Calculated properties

Calculations on the (110) surface of CdO [F-43m] (10.9 Å film) with r2SCAN+D4 yield an E_vac − E_VBM of 5.9 eV.
Calculations on the (0 1 0) Li2PdO2 surface [No. 71] (7.6 Å film) with GGA-PBE yield an E_vac − E_VBM of 4.1 eV.